Computed values

Crystal; Case; Method; Remark; Result
PdGe on CdTe(001); -; r²SCAN with HSE06 band edges; "this method failed a lab check: a barrier's change between two contacts on one III–V crystal; this method failed a lab check: a barrier's change between two nitrides or other such compounds on Si or Ge"; "Schottky barrier height for electrons 0.41 eV; Schottky barrier height for holes 0.83 eV"
hexagonal Ti2AlC(0001) on an orthorhombic GeSe(100) substrate; -; r²SCAN+rVV10; this method failed a lab check: work of separation; W_sep 3.28 J/m²
orthorhombic Ca2SiO4(010) on orthorhombic Rh2O3(100); -; r²SCAN+rVV10 with HSE06 band edges; -; "valence band discontinuity ΔEv (positive if higher in the film) -1.55 eV; conduction band discontinuity ΔEc (positive if higher in the film) 1.81 eV"
SnS2 on ZrNCl; -; r²SCAN+rVV10 with HSE06 band edges; this method failed a lab check: barrier for holes; valence band discontinuity ΔEv (positive if higher in the bottom layer) -0.006 eV
interface of ZnS0.25Se0.75 with MgS0.8125Se0.1875 (substrate: GaAs(001)); -; HSE06+SOC; -; "conduction band discontinuity ΔEc (positive if higher in the second layer) 0.451 eV; valence band discontinuity ΔEv (positive if higher in the first layer) 1.232 eV; calculated energy gap of the first layer 2.423 eV; calculated energy gap of the second layer 4.106 eV"
PtGe on AlGaAs2(110); -; r2SCAN; -; interface energy 0.78 J/m²
Cr(110) on BaF2(111) (fluorite structure); -; r²SCAN+rVV10; -; interfacial spacing d 1.88 Å
RuAl contact to 3C-SiC(100); -; r²SCAN with HSE06 band edges; this method failed its lab check; "Schottky barrier height for electrons 0.51 eV; Schottky barrier height for holes 1.71 eV"
crystalline AuNi on amorphous ZrO2 with 4.5 O/nm² between them; -; r2SCAN; a learned potential made the glass; "vacuum WF of the gate electrode with the dielectric removed 6.012 eV; unrelaxed W_sep 2.275 J/m²"
AuGa2 on GaN(000-1); -; r²SCAN with HSE06 band edges; this method failed its lab check; "Schottky barrier height for electrons 1.60 eV; Schottky barrier height for holes 1.56 eV"
rhombohedral MgPdF6(01-12) on rhombohedral CaCN2(01-12); -; r²SCAN+rVV10 with HSE06 band edges; -; "valence band discontinuity ΔEv (positive if higher in the film) -2.97 eV; conduction band discontinuity ΔEc (positive if higher in the film) -3.58 eV"
tetragonal BaAu2O4(112) on tetragonal NiF2(110); -; r²SCAN+rVV10 with HSE06 band edges; -; "valence band discontinuity ΔEv (positive if higher in the film) 1.18 eV; conduction band discontinuity ΔEc (positive if higher in the film) -1.80 eV"
4H-SiC–Ba0.7Al0.3O1.15 interface; -; r²SCAN with hybrid band edges; "a learned potential made the glass; this method failed a lab check: barrier for electrons"; conduction band offset (insulator relative to the semiconductor) 0.167 eV
GaAs0.375Sb0.625/Al0.8125Ga0.1875As0.5Sb0.5 on InP(001); -; HSE06+SOC; -; "conduction band discontinuity ΔEc (positive if higher in the second layer) 0.415 eV; valence band discontinuity ΔEv (positive if higher in the first layer) 0.502 eV; calculated energy gap of the first layer 0.648 eV; calculated energy gap of the second layer 1.565 eV"
Li3PO4(010) (lithiophosphate type) with a Cu(111) overlayer; -; r²SCAN+rVV10; this method failed a lab check: a work of adhesion's change between two substrates; "W_sep 0.60 J/m²; min(W_sep, 2γ_metal) 0.60 J/m²; Young contact angle θY 133 deg"
Co-terminated CoSi(111) (FeSi type) with a CuAu(101) overlayer; -; r²SCAN+rVV10; -; "W_sep 2.49 J/m²; min(W_sep, 2γ_metal) 2.49 J/m²; Young contact angle θY 39 deg; interfacial spacing d 1.60 Å"
Be_Ga at the Au(001)/GaAs(001) interface; 1.56×10¹⁴ per cm²; HSE06; "a nearly equal site gives another shift; a coarse k-mesh; an idealized interface; the same calculation in r2SCAN failed its lab check on Si and Ge"; ΔΦBn (doped − undoped) 0.35 eV
interface of PbZr0.25Ge0.75O3 with BaSn0.25Ti0.75O3 (substrate: BaSn0.25Ti0.75O3(001)); -; a dielectric-dependent hybrid+SOC; -; "valence band discontinuity ΔEv (positive if higher in the first layer) 0.906 eV; calculated energy gap of the first layer 2.934 eV; calculated energy gap of the second layer 3.471 eV"
fluorite-type NiSi2(110)/perovskite YScO3(100) stack; -; r²SCAN+rVV10 with HSE06 band edges; this method failed a lab check: a barrier's change between two metals on one substrate; "Schottky barrier height for electrons 2.11 eV; Schottky barrier height for holes 4.19 eV"
tetragonal MoO2(101) on a monoclinic B4C(010) substrate; -; r²SCAN+rVV10; this method failed a lab check: work of separation; W_sep 2.90 J/m²
IrSi on AlGaSb2(001); -; r²SCAN with HSE06 band edges; "this method failed a lab check: a barrier's change between two contacts on one III–V crystal; this method failed a lab check: a barrier's change between two nitrides or other such compounds on Si or Ge"; "Schottky barrier height for electrons 0.35 eV; Schottky barrier height for holes 0.50 eV"
rhombohedral NiS(02-21) on a half-Heusler LiAlGe(110) substrate; -; r²SCAN+rVV10; -; "minimum distance across the interface d_min 2.28 Å; interface dipole barrier 1.52 eV"
cubic TmMg(110) on an orthorhombic Zn2SnO4(001) [spinel (100)] substrate; -; r²SCAN+rVV10; -; "minimum distance across the interface d_min 2.01 Å; interface dipole barrier -0.11 eV"
R3c Ag3AsS3(11-20) on R-3m KErS2(0001); -; r²SCAN+rVV10 with HSE06 band edges; 4f levels left out; "valence band discontinuity ΔEv (positive if higher in the film) -0.80 eV; conduction band discontinuity ΔEc (positive if higher in the film) -2.22 eV"